Simulation summary

[r2SCAN] tetragonal Sc-Mg-Co compound Sc4MgCo3 (No. 123): electrons per atom (filled shells, Sc 3d) = 2.0, band centre from the Fermi level (filled shells, Sc 3d) = -1.57 eV, electrons per atom (filled shells, Co 3d) = 7.9, band centre from the Fermi level (filled shells, Co 3d) = -1.76 eV
[r2SCAN+rVV10] monoclinic C18H10Cr2O6 (No. 14): electrons per atom (filled shells, Cr 3d) = 5.2, band centre from the valence band top (filled shells, Cr 3d) = -1.40 eV, electrons per atom (filled shells, H 1s) = 0.7, band centre from the valence band top (filled shells, H 1s) = -6.73 eV, electrons per atom (filled shells, C 2p) = 2.6, band centre from the valence band top (filled shells, C 2p) = -5.64 eV
[r2SCAN] Y3Co2Ag (P4/mmm): electrons per atom (filled shells, Y 4d) = 2.3, band centre from the Fermi level (filled shells, Y 4d) = -1.73 eV, electrons per atom (filled shells, Co 3d) = 7.8, band centre from the Fermi level (filled shells, Co 3d) = -1.80 eV, electrons per atom (filled shells, Ag 4d) = 9.7, band centre from the Fermi level (filled shells, Ag 4d) = -5.21 eV
[r2SCAN] Ba2GeO4 (Pna21): electrons per atom (filled shells, Ba 5p) = 5.9, band centre from the valence band top (filled shells, Ba 5p) = -10.32 eV, electrons per atom (filled shells, Ge 4s) = 0.5, band centre from the valence band top (filled shells, Ge 4s) = -5.66 eV, electrons per atom (filled shells, Ge 4p) = 1.0, band centre from the valence band top (filled shells, Ge 4p) = -2.92 eV
[r2SCAN] orthorhombic Ir-Ga-Al compound Ir2GaAl3 (No. 26): electrons per atom (filled shells, Ir 5d) = 8.2, band centre from the Fermi level (filled shells, Ir 5d) = -3.22 eV, electrons per atom (filled shells, Ga 4s) = 1.0, band centre from the Fermi level (filled shells, Ga 4s) = -6.94 eV, electrons per atom (filled shells, Ga 4p) = 2.1, band centre from the Fermi level (filled shells, Ga 4p) = -4.10 eV
[r2SCAN+rVV10] triclinic C11H9ClN2 (No. 2): electrons per atom (filled shells, Cl 3p) = 5.1, band centre from the valence band top (filled shells, Cl 3p) = -3.97 eV
[r2SCAN] monoclinic Li3IrO4 (lithium iridium oxide) (No. 12): electrons per atom (filled shells, Ir 5d) = 6.4, band centre from the valence band top (filled shells, Ir 5d) = -4.05 eV, electrons per atom (filled shells, O 2p) = 5.0, band centre from the valence band top (filled shells, O 2p) = -3.41 eV
[r2SCAN+rVV10] triclinic C18H10ClN3O3 (No. 2): electrons per atom (filled shells, C 2p) = 2.6, band centre from the valence band top (filled shells, C 2p) = -5.29 eV, electrons per atom (filled shells, H 1s) = 0.7, band centre from the valence band top (filled shells, H 1s) = -5.99 eV, electrons per atom (filled shells, O 2p) = 4.4, band centre from the valence band top (filled shells, O 2p) = -4.61 eV